DFT results

Task: estimate the SevenNet-l3i5 (machine-learned potential) result for SrNb₂C₂ in P2/m, No. 10 (remark: without LO-TO splitting).
Answer: highest zone-center phonon 588 cm⁻¹

Q: What does PET-OMAD-S (machine-learned potential) give for a two-dimensional structure of tin monoxide (SnO) (in-plane εxx = εyy = -1%) (remark: doubtful: it relaxed to a cell whose proportions differ from the given one's by over 8%; without LO-TO splitting)?
A: The highest zone-center phonon is 564 cm⁻¹.

Task: estimate the DFT (PBEsol) result for a two-dimensional structure of ordered W₀.₅Mo₀.₅Se₂ (in-plane εxx = εyy = +3%) (remark: without LO-TO splitting).
Answer: highest zone-center phonon 333 cm⁻¹

Task: estimate the PET-OMat-S (machine-learned potential) result for GeBiSbTe4 in P2/m (remark: without LO-TO splitting).
Answer: highest zone-center phonon 169 cm⁻¹

Task: estimate the EAM (force field) result for CoAg in Cmmm, No. 65 (remark: without LO-TO splitting).
Answer: highest zone-center phonon 235 cm⁻¹

Q: What does PET-MAD-S 1.6 (machine-learned potential) give for WTiO₄ in I-4m2, No. 119 (remark: without LO-TO splitting)?
A: The highest zone-center phonon is 616 cm⁻¹.

Q: What does PET-MAD-S 1.6 (machine-learned potential) give for ordered Sc₀.₂₅In₀.₇₅N in Pm-3m, No. 221 (-1.2% [111] uniaxial strain) (remark: without LO-TO splitting)?
A: The highest zone-center phonon is 510 cm⁻¹.

Q: What does DFT-LDA give for skutterudite LaRu₄P₁₂ (remark: without LO-TO splitting)?
A: The highest zone-center phonon is 437 cm⁻¹.

Task: estimate the PET-OMat-S (machine-learned potential) result for hexagonal close-packed aluminum (remark: without LO-TO splitting).
Answer: highest zone-center phonon 286 cm⁻¹

Task: estimate the optB88-vdW result for Janus SnSSe in P3m1 (remark: without LO-TO splitting).
Answer: highest zone-center phonon 289 cm⁻¹

Q: What does PET-MAD-S 1.6 (machine-learned potential) give for GaAlPSb in Cm, No. 8 (remark: without LO-TO splitting)?
A: The highest zone-center phonon is 388 cm⁻¹.

Task: estimate the MACE-MPA-0 (machine-learned potential) result for Pb2SnZrO6 in P4/mmm (remark: without LO-TO splitting).
Answer: highest zone-center phonon 710 cm⁻¹

Task: estimate the PET-MAD-S 1.6 (machine-learned potential) result for GeAs₂S₂Te₂ in I-4m2, No. 119 (remark: without LO-TO splitting).
Answer: highest zone-center phonon 222 cm⁻¹

Q: What does EAM (force field) give for L10 NiFe (remark: without LO-TO splitting)?
A: The highest zone-center phonon is 511 cm⁻¹.

Q: What does PET-OMAD-S (machine-learned potential) give for YSc₂N₃ in Immm, No. 71 (pressure: 4 GPa) (remark: without LO-TO splitting)?
A: The highest zone-center phonon is 565 cm⁻¹.

Q: What does PET-OMAD-S (machine-learned potential) give for zinc silicon nitride (ZnSiN₂) in R3m, No. 160 (remark: without LO-TO splitting)?
A: The highest zone-center phonon is 1004 cm⁻¹.